Computed values

formula  symmetry  method  N(EF) including spin-orbit coupling [per eV per atom]
monoclinic Sc4Cu3Au2  No. 12  r²SCAN  0.57
Sr2Zn4Sn3Ge  P-4m2  r²SCAN  0.26
rhombohedral In2Ta3Se6  No. 155  r²SCAN  0.29
orthorhombic RhPt3Sn  No. 63  r²SCAN  0.82